First-principles data

ZnAgSb (P63mc); SevenNet-0 (machine-learned potential) (remark: doubtful: it relaxed to a cell whose proportions differ from the given one's by over 8%); polycrystalline shear modulus in the Voigt-Reuss-Hill approximation: 8.85 GPa; Young's modulus (Voigt–Reuss–Hill average): 25.17 GPa; single-crystal elastic constant C11: 62.65 GPa; single-crystal elastic constant C12: 50.16 GPa; single-crystal elastic constant C13: 47.03 GPa; single-crystal elastic constant C33: 75.79 GPa
Zr₃RuZn₂ (I4/mmm), I4/mmm order with 67% unlike pairs; MACE-MPA-0 (machine-learned potential); polycrystalline shear modulus in the Voigt-Reuss-Hill approximation: 32.38 GPa; Young's modulus (Voigt–Reuss–Hill average): 89.48 GPa; highest Γ-point phonon frequency of the simulation cell: 198.1 cm-1; total-energy difference E − E(ordered P4/mmm): 40.77 meV atom⁻¹; Poisson's ratio (Hill): 0.382; polycrystalline longitudinal sound velocity: 4.691 km s⁻¹
InPbBi (Cm); PET-OMAD-S (machine-learned potential); polycrystalline shear modulus in the Voigt-Reuss-Hill approximation: 16.40 GPa; Young's modulus (Voigt–Reuss–Hill average): 43.66 GPa; Poisson's ratio (Hill): 0.331; polycrystalline longitudinal sound velocity: 2.570 km s⁻¹; polycrystalline transverse sound velocity: 1.291 km s⁻¹; θ_D from the mean sound velocity: 138.9 K
CoNi₄Pd₃ (Cmmm); EAM (force field); polycrystalline shear modulus in the Voigt-Reuss-Hill approximation: 52.11 GPa; Young's modulus (Voigt–Reuss–Hill average): 140.5 GPa; Poisson's ratio (Hill): 0.348; polycrystalline longitudinal sound velocity: 4.716 km s⁻¹; polycrystalline transverse sound velocity: 2.274 km s⁻¹; θ_D from the mean sound velocity: 326.8 K
CdMnGe (P4/nmm); MACE-MPA-0 (machine-learned potential); polycrystalline shear modulus in the Voigt-Reuss-Hill approximation: 19.06 GPa; Young's modulus (Voigt–Reuss–Hill average): 51.76 GPa; single-crystal elastic constant C11: 93.69 GPa; single-crystal elastic constant C12: 42.45 GPa; single-crystal elastic constant C13: 41.46 GPa; single-crystal elastic constant C33: 109.9 GPa
NiAl₂Cu₅ (Pmmm); PET-OMat-S (machine-learned potential); polycrystalline shear modulus in the Voigt-Reuss-Hill approximation: 38.57 GPa; Young's modulus (Voigt–Reuss–Hill average): 105.7 GPa; Poisson's ratio (Hill): 0.371; polycrystalline longitudinal sound velocity: 5.088 km s⁻¹; polycrystalline transverse sound velocity: 2.305 km s⁻¹; θ_D from the mean sound velocity: 335.1 K
RbSbF₄ (C2); SevenNet-0 (machine-learned potential); polycrystalline shear modulus in the Voigt-Reuss-Hill approximation: 5.60 GPa; Young's modulus (Voigt–Reuss–Hill average): 14.59 GPa; Poisson's ratio (Hill): 0.303; polycrystalline longitudinal sound velocity: 2.303 km s⁻¹; polycrystalline transverse sound velocity: 1.224 km s⁻¹; θ_D from the mean sound velocity: 147.7 K
SrCu₃Sn₄O₁₂ (Im3̄); MACE-MPA-0 (machine-learned potential); polycrystalline shear modulus in the Voigt-Reuss-Hill approximation: 79.93 GPa; Young's modulus (Voigt–Reuss–Hill average): 207.6 GPa; single-crystal elastic constant C11: 298.8 GPa; single-crystal elastic constant C12: 108.3 GPa; single-crystal elastic constant C44: 71.09 GPa; Poisson's ratio (Hill): 0.299
BaSrHgPb (F4̄3m); DFT (LDA); polycrystalline shear modulus in the Voigt-Reuss-Hill approximation: 19.59 GPa; Young's modulus (Voigt–Reuss–Hill average): 49.55 GPa; single-crystal elastic constant C11: 55.02 GPa; single-crystal elastic constant C12: 25.08 GPa; single-crystal elastic constant C44: 23.46 GPa; Poisson's ratio (Hill): 0.265
Mn5Fe4Rh (P4/mmm); PET-OMat-S (machine-learned potential); polycrystalline shear modulus in the Voigt-Reuss-Hill approximation: 73.65 GPa; Young's modulus (Voigt–Reuss–Hill average): 197.4 GPa; single-crystal elastic constant C11: 248.3 GPa; single-crystal elastic constant C12: 172.4 GPa; single-crystal elastic constant C13: 187.0 GPa; single-crystal elastic constant C33: 272.0 GPa
Cd₃Zn₂S₂Te₃ (Imm2); PET-MAD-S 1.6 (machine-learned potential); polycrystalline shear modulus in the Voigt-Reuss-Hill approximation: 18.68 GPa; Young's modulus (Voigt–Reuss–Hill average): 49.73 GPa; Poisson's ratio (Hill): 0.331; polycrystalline longitudinal sound velocity: 3.708 km s⁻¹; polycrystalline transverse sound velocity: 1.863 km s⁻¹; θ_D from the mean sound velocity: 204.3 K
ReNiZn4Cd2 (P4/mmm); MACE-MPA-0 (machine-learned potential); polycrystalline shear modulus in the Voigt-Reuss-Hill approximation: 40.79 GPa; Young's modulus (Voigt–Reuss–Hill average): 109.5 GPa; single-crystal elastic constant C11: 182.6 GPa; single-crystal elastic constant C12: 71.47 GPa; single-crystal elastic constant C13: 104.4 GPa; single-crystal elastic constant C33: 123.0 GPa
MoFe₂Pt (I4̄m2); DFT (PBEsol); polycrystalline shear modulus in the Voigt-Reuss-Hill approximation: 114.7 GPa; Young's modulus (Voigt–Reuss–Hill average): 298.1 GPa; single-crystal elastic constant C11: 337.0 GPa; single-crystal elastic constant C12: 218.1 GPa; single-crystal elastic constant C13: 191.7 GPa; single-crystal elastic constant C33: 350.6 GPa
TaMo₈ (I4/mmm); SevenNet-0 (machine-learned potential); polycrystalline shear modulus in the Voigt-Reuss-Hill approximation: 31.39 GPa; Young's modulus (Voigt–Reuss–Hill average): 90.16 GPa; single-crystal elastic constant C11: 288.1 GPa; single-crystal elastic constant C12: 203.9 GPa; single-crystal elastic constant C13: 207.8 GPa; single-crystal elastic constant C33: 309.4 GPa
AuNi₄ (Immm); EAM (force field); polycrystalline shear modulus in the Voigt-Reuss-Hill approximation: 49.00 GPa; Young's modulus (Voigt–Reuss–Hill average): 132.1 GPa; Poisson's ratio (Hill): 0.348; polycrystalline longitudinal sound velocity: 4.219 km s⁻¹; polycrystalline transverse sound velocity: 2.038 km s⁻¹; θ_D from the mean sound velocity: 296.6 K
FrK₂Ag₃Sb₂ (R3̄m); DFT (PBEsol); polycrystalline shear modulus in the Voigt-Reuss-Hill approximation: 12.13 GPa; Young's modulus (Voigt–Reuss–Hill average): 30.59 GPa; single-crystal elastic constant C11: 36.35 GPa; single-crystal elastic constant C12: 13.30 GPa; single-crystal elastic constant C13: 14.94 GPa
V₅ReFe₄ (P4/mmm); SevenNet-l3i5 (machine-learned potential); polycrystalline shear modulus in the Voigt-Reuss-Hill approximation: 37.44 GPa; Young's modulus (Voigt–Reuss–Hill average): 105.7 GPa; single-crystal elastic constant C11: 272.6 GPa; single-crystal elastic constant C12: 187.9 GPa; single-crystal elastic constant C13: 165.9 GPa; single-crystal elastic constant C33: 231.7 GPa
CrCu₃ (I4/mmm); PET-OMat-S (machine-learned potential); polycrystalline shear modulus in the Voigt-Reuss-Hill approximation: 49.52 GPa; Young's modulus (Voigt–Reuss–Hill average): 130.2 GPa; Poisson's ratio (Hill): 0.314; polycrystalline longitudinal sound velocity: 4.786 km s⁻¹; polycrystalline transverse sound velocity: 2.490 km s⁻¹; θ_D from the mean sound velocity: 356.4 K
Sr₃CuMoO₆ (C2/c); PET-OMat-S (machine-learned potential); polycrystalline shear modulus in the Voigt-Reuss-Hill approximation: 39.98 GPa; Young's modulus (Voigt–Reuss–Hill average): 100.9 GPa; Poisson's ratio (Hill): 0.261; polycrystalline longitudinal sound velocity: 4.878 km s⁻¹; polycrystalline transverse sound velocity: 2.772 km s⁻¹; θ_D from the mean sound velocity: 371.7 K
Ca2HfBiO6 (R3); MACE-MPA-0 (machine-learned potential); polycrystalline shear modulus in the Voigt-Reuss-Hill approximation: 58.34 GPa; Young's modulus (Voigt–Reuss–Hill average): 151.1 GPa; single-crystal elastic constant C11: 222.5 GPa; single-crystal elastic constant C12: 101.8 GPa; single-crystal elastic constant C13: 81.58 GPa; single-crystal elastic constant C33: 154.8 GPa
TiBi₂ScO₆ (R3), on the lattice of TiBi2FeO6; DFT (r2SCAN); polycrystalline shear modulus in the Voigt-Reuss-Hill approximation: 19.98 GPa; Young's modulus (Voigt–Reuss–Hill average): 56.99 GPa; single-crystal elastic constant C11: 201.3 GPa; single-crystal elastic constant C12: 184.6 GPa; single-crystal elastic constant C13: 90.66 GPa; single-crystal elastic constant C33: 125.4 GPa
La₂CoAuC (P4/mmm); DFT (r2SCAN); polycrystalline shear modulus in the Voigt-Reuss-Hill approximation: 40.63 GPa; Young's modulus (Voigt–Reuss–Hill average): 107.4 GPa; single-crystal elastic constant C11: 174.4 GPa; single-crystal elastic constant C12: 58.18 GPa; single-crystal elastic constant C13: 44.11 GPa; single-crystal elastic constant C33: 277.2 GPa
C₄F₄S₃ (P1̄); rVV10; polycrystalline shear modulus in the Voigt-Reuss-Hill approximation: 4.20 GPa; Young's modulus (Voigt–Reuss–Hill average): 11.28 GPa; Poisson's ratio (Hill): 0.343
cadmium polonide (F4̄3m); DFT (LDA); polycrystalline shear modulus in the Voigt-Reuss-Hill approximation: 10.88 GPa; Young's modulus (Voigt–Reuss–Hill average): 29.98 GPa; single-crystal elastic constant C11: 48.93 GPa; single-crystal elastic constant C12: 36.63 GPa; single-crystal elastic constant C44: 15.95 GPa; Poisson's ratio (Hill): 0.377
RuPt₄NiSi₄ (Amm2); DFT (PBEsol); polycrystalline shear modulus in the Voigt-Reuss-Hill approximation: 61.87 GPa; Young's modulus (Voigt–Reuss–Hill average): 168.9 GPa; Poisson's ratio (Hill): 0.365; polycrystalline longitudinal sound velocity: 4.850 km s⁻¹; polycrystalline transverse sound velocity: 2.234 km s⁻¹; θ_D from the mean sound velocity: 310.2 K
AgLaO₂ (R3̄m); SevenNet-0 (machine-learned potential); polycrystalline shear modulus in the Voigt-Reuss-Hill approximation: 22.45 GPa; Young's modulus (Voigt–Reuss–Hill average): 61.97 GPa; single-crystal elastic constant C11: 129.0 GPa; single-crystal elastic constant C12: 62.13 GPa; single-crystal elastic constant C13: 58.58 GPa; single-crystal elastic constant C33: 163.0 GPa
Ga₃Al₃N₄Sb₂ (P3m1); MACE-MPA-0 (machine-learned potential); polycrystalline shear modulus in the Voigt-Reuss-Hill approximation: 29.69 GPa; Young's modulus (Voigt–Reuss–Hill average): 78.10 GPa; single-crystal elastic constant C11: 171.8 GPa; single-crystal elastic constant C12: 82.48 GPa; single-crystal elastic constant C13: 15.69 GPa; single-crystal elastic constant C33: 106.1 GPa
Ni₃AgSn₃ (Cm); PET-OMat-S (machine-learned potential); polycrystalline shear modulus in the Voigt-Reuss-Hill approximation: 30.44 GPa; Young's modulus (Voigt–Reuss–Hill average): 82.67 GPa; Poisson's ratio (Hill): 0.358; polycrystalline longitudinal sound velocity: 3.995 km s⁻¹; polycrystalline transverse sound velocity: 1.880 km s⁻¹; θ_D from the mean sound velocity: 242.0 K
PdCo₆ (C2/m); PET-OMat-S (machine-learned potential); polycrystalline shear modulus in the Voigt-Reuss-Hill approximation: 84.06 GPa; Young's modulus (Voigt–Reuss–Hill average): 216.6 GPa; Poisson's ratio (Hill): 0.288; polycrystalline longitudinal sound velocity: 5.476 km s⁻¹; polycrystalline transverse sound velocity: 2.987 km s⁻¹; θ_D from the mean sound velocity: 438.4 K
Mg₃RuPd₂InPb₂ (Amm2), on the lattice of Mg3RuPd2InGe2; DFT (r2SCAN); polycrystalline shear modulus in the Voigt-Reuss-Hill approximation: 44.09 GPa; Young's modulus (Voigt–Reuss–Hill average): 121.5 GPa; Poisson's ratio (Hill): 0.378; polycrystalline longitudinal sound velocity: 4.728 km s⁻¹; polycrystalline transverse sound velocity: 2.095 km s⁻¹; θ_D from the mean sound velocity: 274.7 K
MgHfZrAg (P4mm); PET-MAD-S 1.6 (machine-learned potential); polycrystalline shear modulus in the Voigt-Reuss-Hill approximation: 30.78 GPa; Young's modulus (Voigt–Reuss–Hill average): 80.51 GPa; single-crystal elastic constant C11: 115.6 GPa; single-crystal elastic constant C12: 29.33 GPa; single-crystal elastic constant C13: 62.45 GPa; single-crystal elastic constant C33: 88.42 GPa
PbAl₂HfO₆ (Amm2); DFT (PBEsol); polycrystalline shear modulus in the Voigt-Reuss-Hill approximation: 78.52 GPa; Young's modulus (Voigt–Reuss–Hill average): 201.9 GPa; median energy of optical transitions: 7.748 eV; Poisson's ratio (Hill): 0.285; polycrystalline longitudinal sound velocity: 5.712 km s⁻¹